With PBEsol, we obtain for Sc₂AlGaO₆ in R3 a density of 4.544 g/cc, a mean NN distance of 1.957 angstrom, a lattice parameter a of 5.103 angstrom, a c-axis lattice parameter of 13.74 angstrom, an average distance d_avg from Al to the 6 nearest atoms of 1.944 angstrom and an average distance d_avg from Ga to the 6 nearest atoms of 2.037 angstrom. With PBE, we obtain for Al₅InWO₁₂ in P1 a density of 5.493 g/cc, a mean NN distance of 1.895 angstrom, a lattice parameter a of 5.658 angstrom, a lattice parameter b of 5.793 angstrom, a c-axis lattice parameter of 6.050 angstrom and an average distance d_avg from In to the 6 nearest atoms of 2.185 angstrom. Calculations on BaSrZrO₄ in Cmcm with r²SCAN yield a density of 5.552 g/cc, a mean NN distance of 2.214 angstrom, a lattice parameter a of 5.883 angstrom, a lattice parameter b of 13.13 angstrom, a c-axis lattice parameter of 5.887 angstrom and an average Sr nearest-neighbor distance of 2.484 angstrom. Calculations on SiGe₃ in Imm2 with PBE yield a density of 4.448 g/cc, a mean NN distance of 2.432 angstrom, a lattice parameter a of 4.010 angstrom, a lattice parameter b of 13.22 angstrom, a c-axis lattice parameter of 6.930 angstrom and an average distance d_avg from Ge to the 4 nearest atoms of 2.470 angstrom. With r²SCAN, we obtain for Nb₆SiC₂N₃ in Amm2 a density of 7.444 g/cc, a mean NN distance of 2.262 angstrom, a lattice parameter a of 5.981 angstrom, a lattice parameter b of 2.986 angstrom, a c-axis lattice parameter of 16.28 angstrom and an average distance d_avg from C to the 6 nearest atoms of 2.274 angstrom. Calculations on NaLiSeS in P3m1 with PBE yield a density of 2.740 g/cc, a mean NN distance of 2.568 angstrom, a lattice parameter a of 4.372 angstrom, a c-axis lattice parameter of 10.32 angstrom, an average S nearest-neighbor distance of 2.328 angstrom and an average Se nearest-neighbor distance of 2.328 angstrom. With r²SCAN, we obtain for K₃NaTeSeO₈ in P3m1 a density of 3.393 g/cc, a mean NN distance of 1.973 angstrom, a lattice parameter a of 5.948 angstrom, a c-axis lattice parameter of 7.584 angstrom, an average distance d_avg from Se to the 4 nearest atoms of 1.651 angstrom and an average distance d_avg from Te to the 4 nearest atoms of 1.815 angstrom. With PBEsol, we obtain for Cd₃HgSTe₂Se in Cm a density of 6.211 g/cc, a mean NN distance of 2.628 angstrom, a lattice parameter a of 8.817 angstrom, a lattice parameter b of 8.826 angstrom, a c-axis lattice parameter of 6.212 angstrom and a β (conventional cell) of 90.22 °. Calculations on Al₄P₃As in Amm2 with PBEsol yield a density of 2.713 g/cc, a mean NN distance of 2.381 angstrom, a lattice parameter a of 3.908 angstrom, a lattice parameter b of 7.816 angstrom, a c-axis lattice parameter of 11.05 angstrom and an average distance d_avg from Al to the 4 nearest atoms of 2.393 angstrom. Calculations on Sn3Ge4C in P-43m with PBEsol yield a density of 5.787 g/cc, a mean NN distance of 2.301 angstrom, a lattice parameter a of 5.739 angstrom, an average C nearest-neighbor distance of 2.098 angstrom and an average Ge nearest-neighbor distance of 2.098 angstrom. Calculations on HfSnSiGeO8 in Imm2 with PBEsol yield a density of 6.971 g/cc, a mean NN distance of 1.865 angstrom, an average distance d_avg from Sn to the 6 nearest atoms of 2.059 angstrom and an average distance d_avg from Hf to the 6 nearest atoms of 2.048 angstrom. With PBE, we obtain for NaBaGa₃P₄ in P4̄3m a density of 3.398 g/cc, a mean NN distance of 2.587 angstrom, a lattice parameter a of 6.224 angstrom and an average distance d_avg from Ga to the 4 nearest atoms of 2.636 angstrom. Calculations on Cs₃KCl₄ in Im3̄m with LDA yield a density of 4.029 g/cc, a mean NN distance of 3.385 angstrom, a lattice parameter a of 7.818 angstrom, an average distance d_avg from Cs to the 8 nearest atoms of 3.385 angstrom and an average distance d_avg from K to the 8 nearest atoms of 3.385 angstrom. With PBEsol, we obtain for BaSrZrRuO6 in Pmmm a density of 6.441 g/cc, a mean NN distance of 2.164 angstrom, a lattice parameter a of 4.031 angstrom, a lattice parameter b of 5.709 angstrom, a c-axis lattice parameter of 5.750 angstrom and an average distance d_avg from Sr to the 12 nearest atoms of 2.844 angstrom. Calculations on B₆P₅N in P31m with PBE yield a density of 3.029 g/cc, a mean NN distance of 1.805 angstrom, a lattice parameter a of 5.367 angstrom, a c-axis lattice parameter of 5.136 angstrom, an average distance d_avg from N to the 4 nearest atoms of 1.634 angstrom and an average distance d_avg from P to the 4 nearest atoms of 1.971 angstrom. With PBEsol, we obtain for HgZnSnSe₄ in I4̄ a density of 6.206 g/cc, a mean NN distance of 2.495 angstrom, a lattice parameter a of 5.799 angstrom, a c-axis lattice parameter of 11.15 angstrom and an average distance d_avg from Se to the 3 nearest atoms of 2.556 angstrom. Calculations on Cs₂PbCdBr₃Cl₃ in Pmmm with r²SCAN yield a density of 4.379 g/cc, a mean NN distance of 2.958 angstrom, a lattice parameter a of 5.620 angstrom, a lattice parameter b of 5.802 angstrom, a c-axis lattice parameter of 10.83 angstrom and an average distance d_avg from Br to the 2 nearest atoms of 2.871 angstrom. Calculations on LuAsS₄ in I4₁/amd with r²SCAN yield a density of 4.388 g/cc, a mean NN distance of 2.274 angstrom, a lattice parameter a of 8.815 angstrom, a c-axis lattice parameter of 7.366 angstrom and an average distance d_avg from As to the 4 nearest atoms of 2.183 angstrom. With r²SCAN, we obtain for Pb6TeS2Se3 in Cm a density of 7.572 g/cc, a mean NN distance of 2.913 angstrom, a lattice parameter a of 17.25 angstrom, a lattice parameter b of 4.265 angstrom, a c-axis lattice parameter of 10.70 angstrom and a β (conventional cell) of 111.3 °. Calculations on Ta2SeS3 in P3m1 with PBE+D3(BJ) yield a density of 7.762 g/cc, a mean NN distance of 2.488 angstrom, a lattice parameter a of 3.357 angstrom, a c-axis lattice parameter of 11.77 angstrom, an average distance d_avg from Se to the 3 nearest atoms of 2.589 angstrom and an average distance d_avg from S to the 3 nearest atoms of 2.468 angstrom. Calculations on In₂Ga₂Te₂SeS in Cm with r2SCAN+D3(BJ) yield a density of 5.224 g/cc, a mean NN distance of 2.533 angstrom, a lattice parameter a of 17.00 angstrom, a lattice parameter b of 4.001 angstrom, a c-axis lattice parameter of 6.937 angstrom and a β (conventional cell) of 97.89 °. Calculations on Li₂TaNbO₆ in R3 with PBEsol yield a density of 6.062 g/cc, a mean NN distance of 1.931 angstrom, a lattice parameter a of 5.138 angstrom, a c-axis lattice parameter of 13.79 angstrom, an average distance d_avg from Ta to the 6 nearest atoms of 1.994 angstrom and an average distance d_avg from Nb to the 6 nearest atoms of 1.992 angstrom. Calculations on SnGeSe₃S in Pm with PBE+D3(BJ) yield a density of 5.542 g/cc, a mean NN distance of 2.555 angstrom, a lattice parameter a of 5.883 angstrom, a lattice parameter b of 3.676 angstrom, a c-axis lattice parameter of 6.379 angstrom and a β (conventional cell) of 90.78 °. With PBEsol, we obtain for Y₃BiSe₄ in Pm3̄m a density of 6.690 g/cc, a mean NN distance of 2.907 angstrom, a lattice parameter a of 5.814 angstrom, an average distance d_avg from Bi to the 6 nearest atoms of 2.907 angstrom and an average distance d_avg from Y to the 6 nearest atoms of 2.907 angstrom. Calculations on YIn₃N₄ in Cmmm with PBE yield a density of 7.536 g/cc, a mean NN distance of 2.350 angstrom, a lattice parameter a of 6.705 angstrom, a lattice parameter b of 9.457 angstrom, a c-axis lattice parameter of 3.401 angstrom and an average distance d_avg from In to the 6 nearest atoms of 2.374 angstrom. Calculations on AlInGa2O6 in R3 with PBEsol yield a density of 6.218 g/cc, a mean NN distance of 1.935 angstrom, a lattice parameter a of 5.089 angstrom, a c-axis lattice parameter of 13.48 angstrom, an average distance d_avg from In to the 6 nearest atoms of 2.177 angstrom and an average distance d_avg from Al to the 6 nearest atoms of 1.943 angstrom. Calculations on Li₄SO₃ in P3m1 with PBEsol yield a density of 2.269 g/cc, a mean NN distance of 1.899 angstrom, a lattice parameter a of 3.374 angstrom, a c-axis lattice parameter of 8.007 angstrom, an average O nearest-neighbor distance of 1.618 angstrom and an average S nearest-neighbor distance of 1.770 angstrom. Calculations on Ba2Sr2Hf3ZrO12 in P4mm with PBEsol yield a density of 7.454 g/cc, a mean NN distance of 2.225 angstrom, a lattice parameter a of 5.847 angstrom, a c-axis lattice parameter of 8.268 angstrom, an average distance d_avg from Hf to the 6 nearest atoms of 2.064 angstrom and an average distance d_avg from Zr to the 6 nearest atoms of 2.078 angstrom. With PBEsol, we obtain for Ga₃Al₂InN₆ in P31m a density of 5.494 g/cc, a mean NN distance of 1.931 angstrom, a lattice parameter a of 5.569 angstrom, a c-axis lattice parameter of 5.199 angstrom, an average distance d_avg from Al to the 4 nearest atoms of 1.886 angstrom and an average distance d_avg from In to the 4 nearest atoms of 2.147 angstrom. With PBEsol, we obtain for Ba₂Sr₂HfNbTi₂O₁₂ in P4̄m2 a density of 6.461 g/cc, a mean NN distance of 2.137 angstrom, a lattice parameter a of 5.685 angstrom, a c-axis lattice parameter of 8.023 angstrom, an average distance d_avg from Hf to the 6 nearest atoms of 2.053 angstrom and an average distance d_avg from Nb to the 6 nearest atoms of 1.986 angstrom. Calculations on SnSiGe₂ in I2₁2₁2₁ with PBEsol yield a density of 4.905 g/cc, a mean NN distance of 2.474 angstrom, a lattice parameter a of 5.835 angstrom, a lattice parameter b of 5.838 angstrom, a c-axis lattice parameter of 11.61 angstrom and an average distance d_avg from Ge to the 4 nearest atoms of 2.491 angstrom. With LDA, we obtain for Zn₂SiGeN₄ in Pc a density of 5.664 g/cc, a mean NN distance of 1.820 angstrom, a lattice parameter a of 5.072 angstrom, a lattice parameter b of 5.304 angstrom, a c-axis lattice parameter of 8.053 angstrom and a β (conventional cell) of 128.9 °.